First-principles data

- amorphous InGaZnO4 of low density (5.24 g/cm³), O atom (bonded to 1 In, 1 Ga and 1 Zn at 1.78 to 2.31 Å), defect-free, quenched sample 4: r²SCAN (remark: such values missed their lab check; a learned potential made the glass) quadrupole coupling C_Q of ¹⁷O 5.12 MHz, field-gradient asymmetry η 0.70